## amorphous SiO₂ bearing 4.1 fluorine atoms per square nanometer, (cyclopentadienyl)tris(dimethylamido)hafnium adsorbed, 1.45 nm² cell, gas at 10 Pa
transition-state theory on HSE06-D3(BJ)//r2SCAN+rVV10 results
remark: not checked against measurements; one patch of a glass that a learned potential made; the slab has a lower form
log10 of the fractional coverage of physisorbed or chemisorbed intact molecules in equilibrium with the gas at 250 °C, not counting reactions: -11.0

## β-Si₃N₄(0001) slab carrying 6.0 OH and 6.0 NH surface groups per nm², pyridine adsorbed, 1.50 nm² cell, gas at 10 Pa
transition-state theory on optB88-vdW//r2SCAN+rVV10 results
remark: not checked against measurements; the slab has a lower form
log10 of the fractional coverage of physisorbed or chemisorbed intact molecules in equilibrium with the gas at 250 °C, not counting reactions: -4.3